We ran r²SCAN + T-matrix and Boltzmann transport on Au_i in β-silicon nitride (P63/m, no. 176) (direction-averaged, q = +1, n_def = 1e20 cm⁻³, carrier-phonon scattering not included) (remark: this method missed its lab check on dopants that give free carriers; the defect's scattering is probably a little low; this method makes the pure crystal's conductivity far too high) and found that its added thermal resistivity at 300 K is 3.7 m K/kW.